Calculated properties

Calculations on a Hf(Ti) center in TiHfO4 (I41/a) with DD-RSH-CAM yield a trap level Et − Ev (2+/0) of 1.24 eV and a trap depth Ec − Et (2+/0) of 4.72 eV.

With DD-RSH-CAM, we obtain for a V(Ga) center in GaAgP2Se6 (P-31c) (remark: further charges may be stable) a trap level Et − Ev (−/2−) of 1.00 eV, a trap depth Ec − Et (−/2−) of 0.64 eV, a trap level Et − Ev (2−/3−) of 1.42 eV and a trap depth Ec − Et (2−/3−) of 0.23 eV.

With hybrid DFT (HSE06), we obtain for a Ti(Ta) center in TaYBa2O6 (I4/m) (remark: further charges may be stable) a trap level Et − Ev (+/−) of 1.06 eV, a trap depth Ec − Et (+/−) of 4.00 eV, a trap level Et − Ev (−/2−) of 4.83 eV and a trap depth Ec − Et (−/2−) of 0.23 eV.

Calculations on a V(Cu) center in HgCu2GeSe2S2 (C2) with r2SCAN with HSE06 band edges yield a trap level Et − Ev (0/−) of 0.02 eV and a trap depth Ec − Et (0/−) of 0.74 eV.

Calculations on La on Ba's site in BaTiO3 (Amm2) with hybrid DFT (HSE06) (remark: further charges may be stable; By its imaginary polar vibration the perfect crystal would distort at 0 K, and these numbers are for the undistorted form) yield a trap level Et − Ev (+/0) of 3.54 eV and a trap depth Ec − Et (+/0) of 0.38 eV.

Calculations on Br on S's site in Cu3PS4 (Pmn21) (site 4b at 0.24 0.67 0.62) with hybrid DFT (HSE06) yield a trap level Et − Ev (+/0) of 0.77 eV, a trap depth Ec − Et (+/0) of 1.47 eV, a trap level Et − Ev (0/−) of 1.00 eV and a trap depth Ec − Et (0/−) of 1.24 eV.

Calculations on a H(i) center in TaBa3NaO6 (R-3c) with hybrid DFT (HSE06) yield a trap level Et − Ev (+/−) of 3.36 eV and a trap depth Ec − Et (+/−) of 1.56 eV.

Calculations on a V(As) center in ScAsS3 (Pnma) with hybrid DFT (HSE06) yield a trap level Et − Ev (+/−) of 0.94 eV, a trap depth Ec − Et (+/−) of 0.65 eV, a trap level Et − Ev (−/3−) of 1.48 eV and a trap depth Ec − Et (−/3−) of 0.11 eV.